- zinc-blende BP [F-43m], H on P's site, charge -1, 1 unpaired electron, H relaxed off the site: r²SCAN H displacement from the ideal lattice site 0.85 angstrom